Simulation summary

With DFT (PBEsol), we obtain for B2PN (Cm) a bulk modulus B0 of 238 GPa.
Calculations on CdSnO3 (C2/m) with DFT-LDA yield an effective mass of electrons of 0.18 m₀.
With PBE+D3(BJ), we obtain for the point defect Hf_i (q = 0) in TiHfS4 (P-3m1) (vs. pure elements, 24 atoms/cell) a formation enthalpy of -2.73 eV.
Calculations on Ir3Rh (I4/mmm) with DFT (PBEsol) yield a DOS near EF (about ±0.4 eV) of 1.018 states/eV per atom.
With DFT (PBE), we obtain for a (010) slab of polar orthorhombic HfO2 (Pca21) (slab thickness = 10.1 Å) an average distance from each atom to its closest neighbor of 2.057 angstrom, a film thickness measured between the outermost atomic centers of 9.293 angstrom and a minimum atomic pair distance r_min of 1.961 angstrom.
Calculations on FeCrN2 (P3m1) with MS2 yield a DOS near EF (about ±0.4 eV) of 0.523 states/eV per atom, a spin polarization P close to the Fermi level of -1.14 % and a largest atomic spin magnetic moment of 1.881 Bohr magnetons.
With DFT (r2SCAN), we obtain for β-AuTi3 (Pm-3n) a DOS near EF (about ±0.4 eV) of 0.998 states/eV per atom.
With PBE+D3(BJ), we obtain for the point defect Va_B (q = 0) in AlBNP (P-6m2) (48-atom supercell, +1.5% in-plane biaxial strain, (0001)-oriented in the ordered crystal's frame, pure-element reservoirs) a formation enthalpy of 3.75 eV.